Computed values

We ran HSE06 ΔSCF on r²SCAN geometries on the metal atom (of those within 4 Å) whose 1s level changes most at an O vacancy (charge +2) in melt-quenched amorphous InGaZnO$_4$ (quench rate 270 K/ps) (remark: not checked against measurements; a learned potential made the glass; without the cell's charged background, about 0.2 eV higher per unit of positive charge; most sites include a lasting rearrangement of the glass) and found that its Zn 2p BE shift vs. the defect-free film's Zn mean (average of the 5 sites with 3 O as bonded neighbors) is 0.61 eV and its Zn 2p BE shift vs. the defect-free film's Zn mean (average of the 6 sites with 4 O as bonded neighbors) is 0.43 eV. We ran harmonic transition-state theory on rev-vdW-DF2 on CH$_3$I* → CH$_3$* + I* on Mo(111) (remark: this method missed its lab check on barriers) and found that its log10(k$_f$/s⁻¹) at 200 °C is 11.6, its log10(k$_f$/s⁻¹) at 300 °C is 11.7, its log10(k$_f$/s⁻¹) at 400 °C is 11.7, its lg(k$_{rev}$/s⁻¹) at 300 °C, site-normalised, unit coverages is -6.7 and its log10 of the reactive sticking coefficient at 300 °C is 0.0. We ran optB88-vdW//rev-vdW-DF2 on CH$_2$C(OH)CHCO* on Ni(111) (remark: the same calculation in rev-vdW-DF2 missed its lab check) and found that its surface binding energy of the adsorbate, E$_b$ (negative if bound) is -2.32 eV and its formation energy relative to CH$_4$(g), H$_2$O(g) and H$_2$(g) is 4.58 eV. We ran CCSD(T)//ωB97X-D3(BJ) on gaseous 1-C6H12 (name: 1-hexene) and found that its vertical ionization energy is 9.78 eV and its adiabatic IP is 9.35 eV. We ran HISS on amorphous gallium zinc oxide (Ga:Zn = 2:1 in atomic ratio) with interstitial hydrogen (168-atom sample no. 7, Fermi level at the conduction band minimum, against ½H2) (remark: a learned potential made the glass; the activation energy is too high, to judge by measurements) and found that its E$_{form}$,min + E$_{mig}$ (long-range), charge +1 is 1.33 eV. We ran HSE on Ge replacing Si in beta-Si$_3$N$_4$ (net spin 0 μB at charge 0 and 1 μB at charge -1) (remark: one charge is never the lowest (negative U); such energies were too low in their lab check) and found that its vertical photoionization energy for electron emission from charge state -1 is 1.79 eV and its E$_{em}$^vert (h⁺ capture, initial q = -1) is 3.98 eV. When a primary O recoil in HfO$_2$ (monoclinic baddeleyite structure, axes a < b < c, β = 99°, bonded to 4 Hf, 192-atom cell at 0 K, kicked about 3° off the line of one of its bonds, towards that neighbour, 3° from pointing at a bonded neighbour, 53° from the c axis, on a line that passes 0.1 Å from the Hf atom 2.1 Å ahead) is calculated with r²SCAN molecular dynamics, the peak kinetic energy of any non-PKA atom (11.9 eV recoil) is 2.3 eV, the peak kinetic energy of any non-PKA atom (17.2 eV recoil) is 3.7 eV, the peak kinetic energy of any non-PKA atom (20.6 eV recoil) is 4.6 eV, the peak kinetic energy of any non-PKA atom (24.8 eV recoil) is 5.8 eV and the peak kinetic energy of any non-PKA atom (29.7 eV recoil) is 7.1 eV. When the elementary step PF$_2$* → PF* + F* on the Si-terminated (011) surface of IrSi (axes b < a < c) is calculated with harmonic transition-state theory on optB88-vdW//rev-vdW-DF2 (remark: the same calculation in rev-vdW-DF2 missed its lab check on barriers), the log10(k$_f$/s⁻¹) at 200 °C is 8.8, the log10(k$_f$/s⁻¹) at 300 °C is 9.5, the log10(k$_f$/s⁻¹) at 400 °C is 10.0 and the lg(k$_{rev}$/s⁻¹) at 300 °C, site-normalised, unit coverages is 0.9.